At the WC level, CoAg (11-20) in R-3m, #166 (5.4 Å film) shows a work function of 4.03 eV.

At the DFT (PBEsol) level, a neutral Sn vacancy (site 1 of 2) in ordered Sn0.75Ge0.25O2 in Cmmm, #65 (24-atom cell) shows a net spin moment of the cell of 3.996 μB and a largest spin moment on one atom of 0.469 μB.